Computed values

Within r²SCAN, half-Heusler LuPdBi (F-43m) is found to have a D_calc of 11.30 g/cm3, an energy above the lowest-energy combination of other phases of -145 meV atom⁻¹, a cohesive energy of 4.53 eV atom⁻¹ and a DOS at the Fermi level of 0.01 per eV per atom. Li5Ni2N3 (C2/m, No. 12) was studied in r²SCAN, where its D_calc equals 2.64 g/cm3, its energy above the lowest-energy combination of other phases equals 90 meV atom⁻¹ and its cohesive energy equals 3.47 eV atom⁻¹. Within r2SCAN+U, V5Si2O13 (P1, No. 1) is found to have a D_calc of 4.09 g/cm3. AlB2-type scandium diboride (P6/mmm, No. 191) was studied in GGA-PBE, where its D_calc equals 3.67 g/cm3, its cohesive energy equals 6.38 eV atom⁻¹ and its DOS at the Fermi level equals 0.32 per eV per atom. When it is measured, the density is 3.67 g/cm³ (hexagonal). TaI3Br (C2/m, No. 12) was studied in r2SCAN+rVV10, where its D_calc equals 6.14 g/cm3, its energy above the lowest-energy combination of other phases equals 11 meV atom⁻¹ and its cohesive energy equals 3.50 eV atom⁻¹. Hf3Ni3Bi4 (I-43d, No. 220) was studied in r²SCAN, where its D_calc equals 12.91 g/cm3, its energy above the lowest-energy combination of other phases equals 110 meV atom⁻¹ and its cohesive energy equals 4.46 eV atom⁻¹. K3Sb2Cl9 (P321, No. 150) was studied in r2SCAN+rVV10, where its D_calc equals 2.62 g/cm3, its energy above the lowest-energy combination of other phases equals 44 meV atom⁻¹ and its cohesive energy equals 3.04 eV atom⁻¹. Pb2TiVO6 (I4mm, No. 107) was studied in r²SCAN, where its D_calc equals 7.52 g/cm3, its energy above the lowest-energy combination of other phases equals 13 meV atom⁻¹ and its cohesive energy equals 5.54 eV atom⁻¹. AgHgOI (Pmma, No. 51) was studied in r2SCAN+rVV10, where its D_calc equals 7.79 g/cm3 and its cohesive energy equals 2.34 eV atom⁻¹. K2NiMnCl6 (P4/m, No. 83) was studied in r2SCAN+U, where its D_calc equals 2.85 g/cm3 and its energy above the lowest-energy combination of other phases equals 23 meV atom⁻¹. Within r²SCAN, scheelite-type LuVO4 (I41/a) is found to have a D_calc of 7.09 g/cm3, an energy above the lowest-energy combination of other phases of 21 meV atom⁻¹ and a cohesive energy of 6.62 eV atom⁻¹. Experimentally, LuVO4 (zircon-type, I41/amd) has a density of 6.266 g/cm³ (single crystal, 296 K, X-ray density, single-crystal X-ray diffraction). Ni6Ga2Si (P-62m, No. 189) was studied in GGA-PBE, where its D_calc equals 8.23 g/cm3, its cohesive energy equals 4.65 eV atom⁻¹ and its DOS at the Fermi level equals 0.64 per eV per atom.